Calculated properties

crystal	space group	method	Drude plasma frequency [eV]
As4 Si1 Zn3	I$\bar{4}$2m, tetragonal	r²SCAN+rVV10, from the optical spectrum	3.94